First-principles data

Formula	Space group	System	Method	Carbon-13 contact hyperfine coupling [MHz]	Dipolar ¹³C hyperfine coupling constant T (A∥ = a_iso + 2T) [MHz]	net spin within the atom's Voronoi cell [electrons]
C (carbon)	Fd-3m, No. 227	Au_C, charge +2, spin 1/2, about C3v symmetry, nucleus: C with 3 C at 1.50 Å and 1 Au at 1.89 Å, with the most spin	DD-PBE0 on HSE06 geometries	59.1	50.5	0.398